When Y3Bi5O4 (space group C2) (on the lattice of Y3Sc5O4) is calculated with SevenNet-0 (machine-learned potential) (remark: without LO-TO splitting), the highest Γ-point phonon frequency is 486 cm-1.
We ran PBEsol on Ge3Hf3N8 (space group R-3m) (biaxial ε_∥ = -3%, (11-20) plane) (remark: without LO-TO splitting) and found that its highest Γ-point phonon frequency is 874 cm-1.
We ran PET-MAD-S 1.6 (machine-learned potential) on AgHg2InS4 (space group I-42m) ([001] axis strained uniaxially by +2%) (remark: without LO-TO splitting) and found that its highest Γ-point phonon frequency is 297 cm-1.
When NNbTi (space group P4/nmm) is calculated with SevenNet-l3i5 (machine-learned potential) (remark: without LO-TO splitting), the highest Γ-point phonon frequency is 525 cm-1.